Q: What does rMS-RPBEl give for KCrTe$_2$ (R$\bar{3}$m, No. 166)?
A: The calculated bandgap is 0.51 eV.